First-principles data

Task: estimate the r2SCAN result for Cu2RhMg3Y3 [P-62m].
Answer: mean Bader basin volume V_Bader of Y 18.0 Å3, mean Bader basin volume V_Bader of Mg 8.2 Å3, mean Bader basin volume V_Bader of Rh 44.0 Å3 and mean Bader basin volume V_Bader of Cu 34.2 Å3

Q: What does r²SCAN+U give for distorted infinite-layer FeCaO2?
A: The mean Bader basin volume V_Bader of Ca is 11.6 Å3, the mean Bader basin volume V_Bader of Fe is 12.0 Å3 and the mean Bader basin volume V_Bader of O is 13.8 Å3.